Within r2SCAN with a full core hole, an O atom (neighbours Ga at 1.86 Å (which has 5 O), In at 2.10 Å (5 O), In at 2.10 Å (5 O); 2.57 Å from the defect) at an O vacancy (charge 0; the missing O was bonded to 3 In and 1 Zn; nearest metals In at 1.4 Å, In at 2.0 Å, In at 2.7 Å, Zn at 2.7 Å and Ga at 3.1 Å) in InGaZnO4 quenched into the amorphous state at 3 K ps⁻¹ (broadening = 1 eV, energy calibrated to expt. ZnO peak) (remark: not checked against measurements; a learned potential made the glass; it may ionize in a larger cell) is found to have an O K-edge XAS peak cross-section (1st of 3 peaks) of 0.68 Mb, an oxygen K-edge photoabsorption cross section at peak 2 of 3 of 0.78 Mb and a peak absorption cross section σ_peak at the oxygen K edge (3rd peak out of 3) of 0.75 Mb.

An O atom (of a hydroxyl; neighbours Zn at 2.04 Å (which has 4 O), In at 2.25 Å (6 O), In at 2.37 Å (6 O); H at 0.969 Å; 0.97 Å from the defect) at interstitial H (charge +1; as a hydroxyl; nearest metals Zn at 2.3 Å, Zn at 2.3 Å, In at 2.5 Å, In at 2.6 Å and In at 2.7 Å) in amorphous In-Zn-O with In:Zn = 5:1 (broadening = 1 eV, energy calibrated to expt. ZnO peak) was studied in r2SCAN with a full core hole (remark: not checked against measurements; a learned potential made the glass), where its O K-edge XAS peak cross-section (1st of 2 peaks) equals 1.69 Mb and its oxygen K-edge photoabsorption cross section at peak 2 of 2 equals 1.06 Mb.

Within LAK with a full core hole on r2SCAN geometries, an O atom (neighbours Ga at 1.87 Å (which has 4 O), Zn at 1.89 Å (4 O), Ga at 1.90 Å (5 O)) in amorphous multicomponent oxide with In, Ga and Zn cations in a mole ratio of 1:4:1 (quenched sample no. 5, free of defects, convolved with a 1 eV broadening function, energies calibrated on the observed peak of ZnO) (remark: not checked against measurements; a learned potential made the glass) is found to have an O K-edge XANES peak cross-section (only peak) of 1.35 Mb.

An O atom (neighbours Zn at 1.88 Å (which has 4 O), Zn at 1.94 Å (4 O), Zn at 1.97 Å (4 O), Zn at 1.99 Å (4 O)) in amorphous In-Zn oxide (In:Zn = 1:3) (defect-free, quenched sample 6, 1 eV broadening, energy scale calibrated to ZnO's measured peak) was studied in r2SCAN with a full core hole (remark: not checked against measurements; a learned potential made the glass), where its O K-edge XAS peak cross-section (1st of 3 peaks) equals 0.79 Mb, its oxygen K-edge photoabsorption cross section at peak 2 of 3 equals 1.17 Mb and its peak absorption cross section σ_peak at the oxygen K edge (3rd peak out of 3) equals 0.40 Mb.

Within r2SCAN with a full core hole, an O atom (neighbours Ga at 1.82 Å (which has 5 O), Ga at 2.07 Å (6 O), In at 2.08 Å (5 O)) in amorphous In-Ga-O with In:Ga = 1:5 (quenched sample no. 1, free of defects, convolved with a 1 eV broadening function, energies calibrated on the observed peak of ZnO) (remark: not checked against measurements; a learned potential made the glass) is found to have an O K-edge XAS peak cross-section (1st of 2 peaks) of 0.82 Mb and an oxygen K-edge photoabsorption cross section at peak 2 of 2 of 1.15 Mb.

An O atom (of a hydroxyl; neighbours Zn at 2.05 Å (which has 5 O), In at 2.20 Å (6 O); H at 0.969 Å; 0.97 Å from the defect) at interstitial H (charge +1; as a hydroxyl; nearest metals Zn at 2.4 Å, In at 2.6 Å, In at 2.8 Å, In at 2.8 Å and In at 3.4 Å) in amorphous In-Zn-O with In:Zn = 2:1 (broadening = 1 eV, energy calibrated to expt. ZnO peak) was studied in r2SCAN with a full core hole (remark: not checked against measurements; a learned potential made the glass; includes a lasting rearrangement of the glass), where its O K-edge XAS peak cross-section (1st of 3 peaks) equals 1.03 Mb, its oxygen K-edge photoabsorption cross section at peak 2 of 3 equals 0.95 Mb and its peak absorption cross section σ_peak at the oxygen K edge (3rd peak out of 3) equals 0.92 Mb.

Within LAK with a full core hole on r2SCAN geometries, an O atom (of a hydroxyl; neighbours Ga at 1.86 Å (which has 5 O), In at 2.28 Å (5 O); H at 0.973 Å; 0.97 Å from the defect) at interstitial H (charge +1; as a hydroxyl; nearest metals Ga at 2.5 Å, In at 2.9 Å, In at 2.9 Å, Ga at 3.0 Å and Ga at 3.2 Å) in amorphous In-Ga-O with In:Ga = 1:2 (broadening = 1 eV, energy calibrated to expt. ZnO peak) (remark: not checked against measurements; a learned potential made the glass; the structure isn't a minimum in HSE06) is found to have an O K-edge XAS peak cross-section (1st of 2 peaks) of 1.43 Mb and an oxygen K-edge photoabsorption cross section at peak 2 of 2 of 0.68 Mb.

Within r2SCAN with a full core hole, an O atom (neighbours Ga at 1.91 Å (which has 5 O), In at 2.05 Å (5 O), In at 2.05 Å (5 O)) in amorphous In-Ga-Zn oxide (In:Ga:Zn = 2:3:1) (defect-free, quenched sample 4, 1 eV broadening, energy scale calibrated to ZnO's measured peak) (remark: not checked against measurements; a learned potential made the glass) is found to have an O K-edge XAS peak cross-section (1st of 3 peaks) of 0.85 Mb, an oxygen K-edge photoabsorption cross section at peak 2 of 3 of 1.11 Mb and a peak absorption cross section σ_peak at the oxygen K edge (3rd peak out of 3) of 0.37 Mb.

An O atom (neighbours Ga at 1.89 Å (which has 5 O), Zn at 2.01 Å (5 O), In at 2.07 Å (6 O), In at 2.15 Å (6 O)) in amorphous multicomponent oxide with In, Ga and Zn cations in a mole ratio of 2:2:1 (quenched sample no. 5, free of defects, convolved with a 1 eV broadening function, energies calibrated on the observed peak of ZnO) was studied in r2SCAN with a full core hole (remark: not checked against measurements; a learned potential made the glass), where its O K-edge XAS peak cross-section (1st of 3 peaks) equals 1.27 Mb, its oxygen K-edge photoabsorption cross section at peak 2 of 3 equals 0.66 Mb and its peak absorption cross section σ_peak at the oxygen K edge (3rd peak out of 3) equals 0.70 Mb.

Within LAK with a full core hole on r2SCAN geometries, an O atom (of a hydroxyl; neighbours In at 2.06 Å (which has 6 O), In at 2.42 Å (5 O); H at 0.983 Å; 0.98 Å from the defect) at interstitial H (charge +1; as a hydroxyl; nearest metals Ga at 2.4 Å, In at 2.6 Å, Zn at 2.9 Å, In at 3.1 Å and In at 3.2 Å) in amorphous multicomponent oxide with In, Ga and Zn cations in a mole ratio of 5:1:6 (broadening = 1 eV, energy calibrated to expt. ZnO peak) (remark: not checked against measurements; a learned potential made the glass) is found to have an O K-edge XAS peak cross-section (1st of 4 peaks) of 0.61 Mb, an oxygen K-edge photoabsorption cross section at peak 2 of 4 of 0.94 Mb, a peak absorption cross section σ_peak at the oxygen K edge (3rd peak out of 4) of 1.07 Mb and an absolute height of the 4th of 4 oxygen K-edge XAS peaks of 0.31 Mb.

Within r2SCAN with a full core hole, an O atom (neighbours Zn at 1.86 Å (which has 2 O), Zn at 1.90 Å (4 O), Zn at 2.05 Å (4 O), Zn at 2.10 Å (4 O); 2.67 Å from the defect) at an O vacancy (charge 0; the missing O was bonded to 1 Ga and 3 Zn; nearest metals Zn at 1.4 Å, Ga at 1.7 Å, Zn at 2.5 Å, Zn at 2.7 Å and Zn at 2.8 Å) in amorphous Ga-Zn-O with Ga:Zn = 1:2 (broadening = 1 eV, energy calibrated to expt. ZnO peak) (remark: not checked against measurements; a learned potential made the glass) is found to have an O K-edge XAS peak cross-section (1st of 2 peaks) of 1.03 Mb and an oxygen K-edge photoabsorption cross section at peak 2 of 2 of 0.95 Mb.

Within r2SCAN with half a core hole, an O atom (neighbours Ga at 1.85 Å (which has 4 O), In at 2.15 Å (5 O), In at 2.28 Å (6 O)) in amorphous multicomponent oxide with In, Ga and Zn cations in a mole ratio of 3:2:1 (quenched sample no. 6, free of defects, convolved with a 1 eV broadening function, energies calibrated on the observed peak of ZnO) (remark: not checked against measurements; a learned potential made the glass) is found to have an O K-edge XAS peak cross-section (1st of 2 peaks) of 1.09 Mb and an oxygen K-edge photoabsorption cross section at peak 2 of 2 of 1.08 Mb.

Within r2SCAN with a full core hole, an O atom (neighbours Zn at 1.95 Å (which has 3 O), Zn at 1.97 Å (4 O), Zn at 2.02 Å (4 O), Zn at 2.02 Å (4 O); 2.99 Å from the defect) at an O vacancy (charge 0; the missing O was bonded to 2 Ga and 1 Zn; nearest metals Ga at 1.5 Å, Ga at 1.5 Å, Zn at 2.1 Å, Zn at 3.0 Å and Zn at 3.4 Å) in amorphous Ga-Zn-O with Ga:Zn = 1:5 (broadening = 1 eV, energy calibrated to expt. ZnO peak) (remark: not checked against measurements; a learned potential made the glass) is found to have an O K-edge XAS peak cross-section (1st of 3 peaks) of 0.97 Mb, an oxygen K-edge photoabsorption cross section at peak 2 of 3 of 0.86 Mb and a peak absorption cross section σ_peak at the oxygen K edge (3rd peak out of 3) of 0.50 Mb.

An O atom (neighbours Ga at 1.83 Å (which has 4 O), Ga at 1.90 Å (4 O), Zn at 1.95 Å (4 O)) in amorphous Ga-Zn-O with Ga:Zn = 5:1 (quenched sample no. 7, free of defects, convolved with a 1 eV broadening function, energies calibrated on the observed peak of ZnO) was studied in r2SCAN with a full core hole (remark: not checked against measurements; a learned potential made the glass), where its O K-edge XANES peak cross-section (only peak) equals 1.18 Mb.

Within LAK with a full core hole on r2SCAN geometries, an O atom (neighbours Zn at 1.87 Å (which has 4 O), Zn at 1.99 Å (4 O), Zn at 2.00 Å (4 O), Zn at 2.28 Å (5 O)) in amorphous Ga-Zn-O with Ga:Zn = 1:1 (quenched sample no. 4, free of defects, convolved with a 1 eV broadening function, energies calibrated on the observed peak of ZnO) (remark: not checked against measurements; a learned potential made the glass) is found to have an O K-edge XAS peak cross-section (1st of 2 peaks) of 0.95 Mb and an oxygen K-edge photoabsorption cross section at peak 2 of 2 of 0.98 Mb.

An O atom (neighbours Ga at 1.85 Å (which has 4 O), In at 2.10 Å (5 O), In at 2.19 Å (5 O), In at 2.64 Å (6 O)) in amorphous In-Ga-O with In:Ga = 3:1 (quenched sample no. 6, free of defects, convolved with a 1 eV broadening function, energies calibrated on the observed peak of ZnO) was studied in LAK with a full core hole on r2SCAN geometries (remark: not checked against measurements; a learned potential made the glass), where its O K-edge XAS peak cross-section (1st of 3 peaks) equals 0.93 Mb, its oxygen K-edge photoabsorption cross section at peak 2 of 3 equals 0.83 Mb and its peak absorption cross section σ_peak at the oxygen K edge (3rd peak out of 3) equals 0.37 Mb.